Calculated properties

ScZr<sub>6</sub>Zn<sub>2</sub> (space group C2/m) by r²SCAN -> lightness in the CIE L*a*b* color space 80, a* coordinate in CIELAB color space 1, b* (CIELAB color) 0.00, chroma (C*<sub>ab</sub>) 1
Hf<sub>2</sub>MnCo (space group Fm-3m) by r²SCAN -> lightness in the CIE L*a*b* color space 75, a* coordinate in CIELAB color space 1, b* (CIELAB color) -1, chroma (C*<sub>ab</sub>) 2
CdBiSb (space group P1) by r²SCAN+rVV10 -> lightness in the CIE L*a*b* color space 89, a* coordinate in CIELAB color space 1, b* (CIELAB color) 1, chroma (C*<sub>ab</sub>) 1
PdPt<sub>5</sub>Bi (space group P4/mmm) by r²SCAN -> lightness in the CIE L*a*b* color space 86, a* coordinate in CIELAB color space 0.00, b* (CIELAB color) 5, chroma (C*<sub>ab</sub>) 5